r2SCAN run on D0a Cu3Ti, (100) surface plane, 4.3-Å-thick slab finished: vacuum work function = 4.2 eV
LDA run on Ge15Sn (Amm2), neutral Ge vacancy (V(Ge)) (site 8 of 11), 32-atom supercell, Sn-rich conditions (remark: doubtful) finished: E_form = 2.5 eV
r2SCAN+D3(BJ) run on Ra2GeO4 (I4/mmm), (001) surface, 6.7 Å film finished: electron affinity χ = 0.7 eV
PBEsol run on As2O8ScY (I-4m2), neutral H interstitial defect (H(i)), 36-atom supercell, referenced to the pure elements finished: E_form = 1.0 eV
r2SCAN run on As3Be2NSi2 (C2) finished: median optical excitation energy = 4.973 eV
HISS run on SrBiSe2F, Ge substituting for Bi in a sheet, 1 in 4 (remark: doubtful) finished: vacuum work function = 5.3 eV
AM05 run on AuCrTe2 (R-3m), (11-20) surface plane, 7.9-Å-thick slab finished: magnetization M = 0.8 μB/atom
PBEsol run on Au3CuIn2Ir2Sc8 (Pm) finished: near-Fermi-level density of states (DOS, window half-width ≈ 0.4 eV) = 0.653 states/eV per atom, ω_max(Γ) of the simulation cell = 263.5 cm^-1, energy of mixing ΔE_mix (reference states: Sc4IrCu2In and Sc4IrAu2In, both in space group R-3m) = 0.936 meV/atom